| compound | space group | method | calculated smallest direct gap [eV] |
|---|---|---|---|
| AlB2P3 | Cmcm, #63 | PW91 | 0.821 |